Simulation summary

tetragonal chromium gallium nitride Cr<sub>3</sub>GaN in P-4m2 | r2SCAN meta-GGA | bulk modulus B<sub>0</sub>: 128 GPa